Crystal & System & Method & Result \\
\hline
reaction Me-amd* + O* → CH3NC(CH3)NCH2* + OH* on Ru(0001) & Me-amd: N,N'-dimethylacetamidinate & rev-vdW-DF2 & transition-state C–H bond length for the bond being broken 1.45 angstrom; length of the forming H-O bond in the transition state 1.26 angstrom; rigid-slab imaginary frequency at the first-order saddle point, given as a positive number 1401 cm^-1; transition-state net Bader charge of the adsorbate -1.14 e; zero-point energy correction to the forward activation energy -0.15 eV \\
*CH$_3$CCH + *O → *CH$_2$CCH + *OH on Mo(110) & - & rev-vdW-DF2 & transition-state C–H bond length for the bond being broken 1.50 angstrom; length of the forming H-O bond in the transition state 1.18 angstrom; rigid-slab imaginary frequency at the first-order saddle point, given as a positive number 1228 cm^-1; transition-state net Bader charge of the adsorbate -1.99 e; zero-point energy correction to the forward activation energy -0.15 eV \\
surface reaction CH$_3$O_ads → HCHO_ads + H_ads on single-crystal Ir(211) & - & rev-vdW-DF2 & transition-state C–H bond length for the bond being broken 1.51 angstrom; rigid-slab imaginary frequency at the first-order saddle point, given as a positive number 695 cm^-1; transition-state net Bader charge of the adsorbate -0.31 e; zero-point energy correction to the forward activation energy -0.15 eV \\
reaction MeCpH* → (MeCp)* + H* on Rh(111) & MeCpH: 1-methylcyclopentadiene & rev-vdW-DF2 & transition-state C–H bond length for the bond being broken 1.48 angstrom; rigid-slab imaginary frequency at the first-order saddle point, given as a positive number 853 cm^-1; transition-state net Bader charge of the adsorbate -0.07 e; zero-point energy correction to the forward activation energy -0.12 eV \\